DFT results

Ag₃PS₄ (silver orthothiophosphate) in Pmn2₁ / r2SCAN (remark: signs depend on the cell's orientation) / clamped-ion electro-optic coefficient r33: 1.57 pm/V / clamped-ion electro-optic coefficient r13: -0.57 pm/V / clamped-ion electro-optic coefficient r51: -0.54 pm/V / clamped-ion electro-optic coefficient r23: -0.91 pm/V / clamped-ion electro-optic coefficient r42: -0.87 pm/V
Ni3PtSi4 in P21/m, at 300 K / r2SCAN (remark: metallic, and in good metals electrons carry most of the heat; the lattice part leaves out scattering by electrons, so may be too high) / κ_e (Wiedemann–Franz, 300 K): 44 W/(m K) / phonon thermal conductivity (κ_ph): 5.1 W/(m K) / κ_lat without phonon-isotope scattering: 5.2 W/(m K) / κ_lat (grain size 100 nm): 3.1 W/(m K) / lattice contribution to the thermal diffusivity: 1.8 mm²/s / C_V: 2.87 MJ/(m³ K) / heat-capacity-weighted anharmonic linewidth-to-frequency ratio in percent: 1.3